| compound | space group | case | observed | functional | result |
|---|---|---|---|---|---|
| β-KrF₂ | P4₂/mnm, tetragonal | - | - | BEEF-vdW | lowest optical phonon frequency at Γ (imaginary shown as negative) 36.32 cm^-1 |
| monoclinic ordered GaSbTe₂.₅Se₀.₅ | Cm, monoclinic | fixed Ga₂Al₂Te₅Se cell | - | r²SCAN+D3(BJ) | lowest optical phonon frequency at Γ (imaginary shown as negative) 24.77 cm^-1 |
| orthorhombic TiNbSi₂ | Immm, orthorhombic | - | - | MACE-MPA-0 (machine-learned potential) | lowest optical phonon frequency at Γ (imaginary shown as negative) 64.30 cm^-1 |
| monoclinic ordered In₀.₅Ga₀.₂₅Al₀.₂₅P | Cm, monoclinic | -3.6% biaxial strain parallel to (100) | - | PBEsol | lowest optical phonon frequency at Γ (imaginary shown as negative) 51.29 cm^-1 |
| orthorhombic BaCu₂O₃ | Cmmm, orthorhombic | - | - | r2SCAN | lowest optical phonon frequency at Γ (imaginary shown as negative) 109.8 cm^-1 |
| tetragonal Ba₂InO₃Cl | P4/nmm, tetragonal | - | - | r2SCAN | lowest optical phonon frequency at Γ (imaginary shown as negative) 40.32 cm^-1; mean clamped-ion dielectric constant 3.821; directionally averaged long-wavelength refractive index 1.955; birefringence n_∥ − n_⊥ relative to the optic axis -0.021 |
| rhombohedral ordered Cd₀.₂₅Zn₀.₇₅Te | R3m, rhombohedral | [11-20] axis strained by +4.5%, remaining dimensions unchanged | - | PBEsol | lowest optical phonon frequency at Γ (imaginary shown as negative) 29.07 cm^-1 |
| monoclinic ordered Zr₀.₅Ti₀.₅Nb₂Mo₃ | C2/m, monoclinic | - | - | PET-OMat-S (machine-learned potential) | lowest optical phonon frequency at Γ (imaginary shown as negative) 121.7 cm^-1 |
| monoclinic ordered K₂PtSTe₀.₅Se₀.₅ | Cm, monoclinic | - | - | r2SCAN | lowest optical phonon frequency at Γ (imaginary shown as negative) 57.06 cm^-1 |
| tetragonal YSc₂In₂N₅ | I4/mmm, tetragonal | - | - | SevenNet-0 (machine-learned potential) | lowest optical phonon frequency at Γ (imaginary shown as negative) 86.29 cm^-1 |
| cubic ZrRuIrAl | F-43m, cubic | - | - | rev-vdW-DF2 | lowest optical phonon frequency at Γ (imaginary shown as negative) 184.2 cm^-1 |
| WCuAl4 | P4/mmm | - | - | MACE-MPA-0 (machine-learned potential) | lowest optical phonon frequency at Γ (imaginary shown as negative) 118.3 cm^-1 |
| cubic Co₈N | Fm-3m, cubic | applied [001]–[110] shear of +4.5% | - | SevenNet-0 (machine-learned potential) | lowest optical phonon frequency at Γ (imaginary shown as negative) 112.0 cm^-1 |
| scheelite-type CaMoO4 | I41/a | +2% uniaxial strain along [001] | unstrained CaMoO4 (powellite, I41/a): size of the birefringence = 0.011 (at 589 nm); unstrained CaMoO4 (powellite, tetragonal, I41/a): refractive index = 1.974 (at 589 nm) | PBEsol | lowest optical phonon frequency at Γ (imaginary shown as negative) 99.35 cm^-1; mean clamped-ion dielectric constant 4.035; directionally averaged long-wavelength refractive index 2.009; birefringence n_∥ − n_⊥ relative to the optic axis 0.013 |
| rhombohedral ordered Mg₀.₈Zn₀.₂S₀.₆Se₀.₄ | R3m, rhombohedral | - | - | PBEsol | lowest optical phonon frequency at Γ (imaginary shown as negative) 34.19 cm^-1 |
| trigonal SnMoS₃Te | P3m1, trigonal | - | - | HSE06+D3(BJ) | lowest optical phonon frequency at Γ (imaginary shown as negative) 28.46 cm^-1 |